Calculated properties

Task: estimate the r2SCAN result for ZnLiSH [No. 166].
Answer: formation energy -0.75 eV/atom

Task: estimate the TM result for SnNi4SiO8 [No. 216] (at 8 GPa).
Answer: calculated band gap 1.26 eV

Task: estimate the r2SCAN+rVV10 result for WOF3 [Cmcm] (remark: doubtful: two programs disagree under rVV10).
Answer: lattice constant a 8.129 Å

Task: estimate the SCAN+rVV10 result for V3S5Se [Cm] (remark: doubtful: it includes the strain energy of another functional's geometry).
Answer: formation energy -1.01 eV/atom